Simulation summary

HSE06-D3(BJ)//r2SCAN+rVV10 gives the reaction H* + H* → H2(g) (recombinative desorption) at two neighbouring top atoms (Ga-H and Ga-H) on Al<sub>0.5</sub>Ga<sub>0.5</sub>N(0001) covered with H (top layer 75% H-covered, surface cell of 1.02 nm²) (remark: not checked against measurements; one random arrangement of the alloy) a ΔE<sub>rxn</sub> (to separated products) of 2.55 eV, a reaction energy to the bound products, pre-desorption of 2.16 eV and a gaseous product desorption energy of 0.39 eV. rev-vdW-DF2 gives the elementary step *SiBrCl<sub>3</sub> → *SiBrCl<sub>2</sub> + *Cl on the Si/Ti-terminated (131) facet of TiSi<sub>2</sub> (C54 structure, a < b < c) (remark: not checked against measurements) an energy change of the surface reaction, each species adsorbed on its own of -2.59 eV. optB88-vdW//rev-vdW-DF2 predicts that the reaction SiH3CH3* → SiH2CH3* + H* on Si-terminated tetragonal MoSi2(112) precovered with 6.5 Br per nm² (1.24 nm² cell) (remark: not checked against measurements; the surface itself rearranges; the layer rearranges into a higher form than its reference, and a lower one may exist; the layer has a lower arrangement that the search missed) has an energy change of the surface reaction, each species adsorbed on its own of 0.06 eV. rev-vdW-DF2 predicts that Zr(C<sub>2</sub>H<sub>4</sub>)Br<sub>3</sub>* → ZrBr<sub>3</sub>* + C<sub>2</sub>H<sub>4</sub>* on D0₂₃ ZrAl<sub>3</sub>(110) (Al-terminated) (remark: this method puts whole depositions too far uphill) has an energy change of the surface reaction, each species adsorbed on its own of 0.51 eV.